First-principles data

r²SCAN gives an O atom (bonded to 1 In, 1 Ga and 2 Zn; 2.75 Å from the defect) at an O vacancy (charge +2; the missing O was bonded to 2 In and 2 Zn; nearest metals Zn at 2.0 Å, In at 2.2 Å, In at 2.5 Å, Zn at 2.6 Å and Ga at 3.1 Å) in amorphous InGaZnO4 (remark: such values missed their lab check; a learned potential made the glass; includes a lasting rearrangement of the glass) a ¹⁷O quadrupole coupling constant (C_Q) of -2.85 MHz and a quadrupole asymmetry parameter η of 0.65.